First-principles data

Within LDA, a neutral Sn-on-Te antisite (next to 2 Ca, 3 Sn and 1 Sr) in SrCaSn2Te4 [P2/m] (32-atom cell, from the pure elements) (remark: doubtful: it includes the strain energy of another functional's geometry) is found to have a defect formation energy of 2.68 eV.

The (100) face of Be₄B (tetraberyllium boride) [P4/nmm] (t_film = 10.0 Å) was studied in r2SCAN+D3(BJ), where its work function equals 4.84 eV.

Within r2SCAN+D3(BJ)-ATM+SOC, SrCuTaS₄(100) surface [P2₁/m] (t_film = 11.1 Å) (remark: doubtful: it includes the strain energy of another functional's geometry) is found to have a surface energy of 1.28 J/m².

Hf substituting for Ta in Ta₃Zn₂N [P4₁32] (1 out of 12) was studied in r2SCAN+SOC, where its substitution energy equals -0.20 eV.

Ti₄Au₄Al₃In [Imm2] was studied in r²SCAN, where its mean distance from In to its 11 nearest neighbours equals 2.897 Å.

Within AM05, In substituting for Cd (site 2 of 2) in CdZn₂S₃ [Cm] (1 out of 6) (remark: doubtful: the moment doesn't fit the electron count, so bands are partly filled on this k-mesh) is found to have a net spin moment of the cell of 0.732 μB and a largest spin moment on one atom of 0.190 μB.

Within r2SCAN+rVV10, neutral Ti on the Sr site in SrPbTi₂O₆ [C2/m] (supercell of 40 atoms) (remark: doubtful: the moment doesn't fit the electron count, so bands are partly filled on this k-mesh) is found to have a calculated widest gap near the Fermi level of 2.578 eV and a calculated gap between filled and empty levels of 0.000 eV. As measured, Pb0.5Sr0.5TiO3 (alloy) has an optical gap of 3.55 eV (film).

Ca₂CuSb [I4/mmm] was studied in r²SCAN, where its shear modulus (Hill average) equals 27.72 GPa, its Young's modulus (Hill average) equals 68.74 GPa, its elastic constant C11 equals 80.08 GPa, its elastic constant C12 equals 30.97 GPa, its elastic constant C13 equals 21.13 GPa and its elastic constant C33 equals 89.67 GPa.

Within GGA-PBEsol, BaCu₂Ga₅ [Immm] (remark: without LO-TO splitting) is found to have a top optical phonon of 267 cm⁻¹.

Within r2SCAN+SOC, the (11-20) surface of InGaAl3Sb5 [R3m] (4.4 Å film) (remark: doubtful: it includes the strain energy of another functional's geometry) is found to have a surface energy of 0.46 J/m².

Within HLE17, TiPdAu₂(100) surface [Pmmn] (t_film = 7.0 Å) is found to have a work function of 5.12 eV.

Ba₅Mg(100) surface [C2/m] (t_film = 13.6 Å) was studied in mBEEF (remark: doubtful: it includes the strain energy of another functional's geometry), where its surface energy equals 0.26 J/m².